DFT results

Compound; Case; Functional; Remark; Result
wurtzite AlN with La on 8.33% of the cation sites; (0001) film at -3% biaxial strain, one quasi-random Al44La4N48 cell; HSE06 on r2SCAN+rVV10 geometries; this method missed its lab check; calculated band gap Eg (counting any defect levels) 4.3 eV
boron-doped GaN, hexagonal BN-like polymorph with planarity enforced, 4.17% cation-site doping; Ga46B2N48 SQS supercell, one configuration, coherent with wurtzite (0001) at +1% biaxial strain; HSE06 on r2SCAN+rVV10 geometries; this method missed its lab check; calculated band gap Eg (counting any defect levels) 3.3 eV
bilayer of α-In2Se3-type In2S3 (fourfold side down) in AbBcA BcCaB stacking; sites labeled bottom to top, uppercase for anions and lowercase for cations; HSE06 on r2SCAN+rVV10 geometries; "not checked against measurements; a layer's own planes slip at some shifts, so it may keep its form only by symmetry"; calculated band gap Eg 0.4 eV
Hf0.5Zr0.5O2 in the tetragonal P42/nmc structure with Mg replacing 9.38% of the cations, charge-balanced by vacancies on 4.69% of the O sites; relaxed lattice parameters and positions (zero stress), one Zr15Hf14Mg3O61 SQS, no configurational averaging; HSE06; not checked against measurements; calculated band gap Eg (counting any defect levels) 5.6 eV
polar orthorhombic ZrO2 with Ge substituting for 6.25% of the cations; Zr30Ge2O64 SQS (one configuration), (001) film strained biaxially by -1%, collective polarization reversal with role reversal of polar and spacer layers; HSE06 on r2SCAN+rVV10 geometries; -; calculated band gap Eg (at the transition state) 5.6 eV
sphalerite-structure Al0.83Sc0.17N substituted with oxygen on 6.25% of the anion sites and compensating metal vacancies on 2.08% of the cation sites; relaxed lattice parameters and positions (zero stress), one Al39Sc8N45O3 SQS, no configurational averaging; LDA; the same calculation in HSE06 missed its lab check; calculated band gap Eg (counting any defect levels) 2.2 eV
t-ZrO2 (space group P42/nmc) co-doped with 12.5% Al and 6.25% Ge on cation sites plus 3.12% compensating V_O per O site; relaxed lattice parameters and positions (zero stress), one Zr26Al4Ge2O62 SQS, no configurational averaging; LDA; "not checked against measurements; the tetragonal cell is distorted, and is tetragonal only on average"; calculated band gap Eg (counting any defect levels) 3.7 eV
bilayer H-MoTe2 with 3R-type AbA BcB stacking; -2% in-plane biaxial strain, sites labeled bottom to top, uppercase for anions and lowercase for cations; HSE06 on r2SCAN+rVV10 geometries; not checked against measurements; calculated band gap Eg 1.4 eV
Ce-doped t-HfO2 (P42/nmc) at 6.25% of cation sites, with dopants filling successive neighbouring cation planes perpendicular to the polar-phase b axis; Hf30Ce2O64 supercell, zero stress; HSE06 on r2SCAN+rVV10 geometries; not checked against measurements; calculated band gap Eg (counting any defect levels) 4.3 eV
non-polar Pbcn phase of HfO2; epitaxially strained to the (001) plane of the polar phase at -1% biaxial strain, in its own lowest-energy orientation; r2SCAN; not checked against measurements; calculated band gap Eg 5.4 eV
La,Nb-codoped polar orthorhombic ZrO2 (Pca2₁) with 3.12% La and 3.12% Nb on the cation sites; relaxed lattice parameters and positions (zero stress), one Zr30LaNbO64 SQS, no configurational averaging; r2SCAN; not checked against measurements; calculated band gap Eg (counting any defect levels) 3.6 eV
polar orthorhombic Hf0.5Zr0.5O2 with Ge substituting for 6.25% of the cations; (111) layer biaxially strained by +1%, one Hf15Zr15Ge2O64 quasirandom cell, no configurational averaging; r2SCAN; not checked against measurements; calculated band gap Eg (counting any defect levels) 4.5 eV
zinc blende AlN with Mg on 8.33% of the cation sites and Zr on 8.33% of the cation sites; stress-free, one quasi-random Al40Mg4Zr4N48 cell; HSE06 on r2SCAN+rVV10 geometries; this method missed its lab check; calculated band gap Eg (counting any defect levels) 3.3 eV
(10-10)-oriented 180° domain wall in GaN with the wurtzite structure; m-plane IDB*, +2% basal-plane biaxial strain; HSE06 on r2SCAN+rVV10 geometries; "not checked against measurements; small changes of the gap are unreliable"; "calculated band gap Eg (of a single domain, on the supercell's k-mesh) 2.9 eV; calculated band gap Eg (with the walls, on the supercell's k-mesh) 2.9 eV; ΔEv (relative to single domain) 0.04 eV; change in conduction band minimum from the single-domain value 0.01 eV"
wurtzite-type AlN containing Hf at 12.5% of cation sites and charge-balancing cation vacancies at 4.17% of cation sites; relaxed lattice parameters and positions (zero stress), one Al40Hf6N48 SQS, no configurational averaging; LDA; the same calculation in HSE06 missed its lab check; calculated band gap Eg (counting any defect levels) 2.7 eV
polar orthorhombic ZrO2 with Ti substituting for 6.25% of the cations; lattice-matched to the polar phase's (111) plane under +2% biaxial strain, own minimum-energy orientation, cation disorder from a single Zr30Ti2O64 SQS; HSE06 on r2SCAN+rVV10 geometries; not checked against measurements; calculated band gap Eg (counting any defect levels) 4.7 eV
polar orthorhombic HfO2 (space group Pca2_1) with 3.12% of the cations replaced by Y and 1.56% of the anions replaced by F; zero external stress, one special quasi-random Hf31YO63F cell, domain-wall-free switching with interchange of the spacer and polar layers; HSE06 on r2SCAN+rVV10 geometries; another path to the same state is lower; calculated band gap Eg (at the transition state) 6.7 eV
Y-doped polar orthorhombic (Pca2_1) HfO2 with Y on 6.25% of cation sites, compensating vacancies on 1.56% and uncompensated vacancies on 1.56% of the O sites; zero external stress, single Hf30Y2O62 SQS cell, concerted ferroelectric switching via tetragonal geometry; HSE06 on r2SCAN+rVV10 geometries; -; calculated band gap Eg (at the transition state) 2.3 eV
(21-30)-oriented 180° domain wall in ZnS with the wurtzite structure; kinked IDB*, kink spacing 2½ cells, migrating by kink motion; HSE06 on r2SCAN+rVV10 geometries; "not checked against measurements; small changes of the gap are unreliable"; "calculated band gap Eg (of a single domain, on the supercell's k-mesh) 3.4 eV; calculated band gap Eg (with the walls, on the supercell's k-mesh) 3.4 eV; ΔEv (relative to single domain) 0.00 eV; change in conduction band minimum from the single-domain value 0.03 eV"
antiparallel MoSe2-on-WSe2 heterobilayer with AbA BaB stacking; sites labeled bottom to top, uppercase for anions and lowercase for cations, strained to the same lattice parameter; HSE06 on r2SCAN+rVV10 geometries; not checked against measurements; calculated band gap Eg 1.7 eV
lanthanum-doped HfO2 in the polar Pca2_1 phase, La on 6.25% of cation sites with compensating V_O on 1.56% of O sites; (111) layer biaxially strained by -3%, one Hf30La2O63 quasirandom cell, no configurational averaging; PBEsol; not checked against measurements; calculated band gap Eg (counting any defect levels) 3.7 eV
polar orthorhombic ZrO2 (space group Pca2_1) with 12.5% of the cations replaced by Ga and 6.25% of the anions replaced by F; zero pressure, single Zr28Ga4O60F4 SQS realization, lowest switching path found with all atoms free to move independently, 32 f.u.; HSE06 on r2SCAN+rVV10 geometries; -; calculated band gap Eg (at the transition state) 5.6 eV
Hf0.5Zr0.5O2 in the monoclinic P21/c phase with cation-site fractions of 12.5% La and 6.25% Ce and a compensating O-site vacancy fraction of 3.12%; relaxed lattice parameters and positions (zero stress), one Hf13Zr13La4Ce2O62 SQS, no configurational averaging; HSE06; not checked against measurements; calculated band gap Eg (counting any defect levels) 3.9 eV
cation-deficient wurtzite Al0.75Sc0.25N with 2.08% of cation sites vacant to compensate O on 6.25% of anion sites; (0001) layer biaxially strained by +2%, one Al35Sc12N45O3 quasirandom cell, no configurational averaging; HSE06 on r2SCAN+rVV10 geometries; this method missed its lab check; calculated band gap Eg (counting any defect levels) 4.5 eV
layered hexagonal AlN alloyed with Ca and Si (8.33% and 8.33% of the cation sublattice, respectively), flat layers imposed; Al40Ca4Si4N48 SQS supercell, one configuration, coherent with wurtzite (0001) at +1% biaxial strain; HSE06 on r2SCAN+rVV10 geometries; this method missed its lab check; calculated band gap Eg (counting any defect levels) 4.2 eV
3-layer stack of BN in Ab Ca Ab stacking; sites labeled bottom to top, uppercase for anions and lowercase for cations; HSE06 on r2SCAN+rVV10 geometries; not checked against measurements; calculated band gap Eg 5.8 eV
rutile TiO2 with 2 Al for Ti and 1 O vacancy in 16 formula units; lowest arrangement found, (101) film strained 50% of the way to the lattice of MoO2, space group P1; HSE06 on r2SCAN+rVV10 geometries; "not checked against measurements; the rutile cell can't hold a distortion that may lower it; for one orientation of the dopants"; calculated band gap Eg 3.6 eV
In,Nb-codoped polar orthorhombic ZrO2 (Pca2₁) with 12.5% In and 12.5% Nb on the cation sites; zero pressure, single Zr24In4Nb4O64 SQS realization, lowest switching path found with all atoms free to move independently, 32 f.u.; HSE06 on r2SCAN+rVV10 geometries; -; calculated band gap Eg (at the transition state) 4.8 eV
wurtzite Al0.67Sc0.33N with 8.33% B on the cation sublattice; (0001) layer biaxially strained by -3%, one Al28Sc16B4N48 quasirandom cell, no configurational averaging; HSE06 on r2SCAN+rVV10 geometries; this method missed its lab check; calculated band gap Eg (counting any defect levels) 3.9 eV
perovskite modification of SrTiO3; (001) film at +0.5% biaxial strain, space group Ima2; DD-PBE0 on r2SCAN+rVV10 geometries; "not checked against measurements; its symmetry isn't settled"; calculated band gap Eg 3.5 eV
yttrium-doped Hf0.5Zr0.5O2 in the polar Pca2_1 phase, Y on 6.25% of cation sites with compensating V_O on 1.56% of O sites; (001) layer biaxially strained by 0%, one Hf15Zr15Y2O63 quasirandom cell, no configurational averaging; HSE06 on r2SCAN+rVV10 geometries; not checked against measurements; calculated band gap Eg (counting any defect levels) 4.9 eV
AlN (wurtzite, P6_3mc); (0001)-oriented film, -2% biaxial strain; G0W0@r2SCAN on r2SCAN+rVV10 geometries; the same calculation in HSE06 missed its lab check; calculated band gap Eg 6.8 eV